Computed values

- m-hafnium dioxide, Mg-vacancy pair (Mg_Hf–V_O), charge +1, spin 1/2, on the O site with 3 Hf at a mean 2.08 Å, about C1 symmetry, nucleus: O with 3 Hf at 2.04 to 2.17 Å, 2.58 Å from the atom with the most spin: PBEsol on HSE06 geometries (remark: this charge is never the stable one) isotropic part of the ¹⁷O hyperfine tensor -11.4 MHz, uniaxial hyperfine constant b of the oxygen-17 nucleus (A∥ = a + 2b) -17.0 MHz, ∫(ρ↑ − ρ↓) dV over the atom's Voronoi cell 0.108 electrons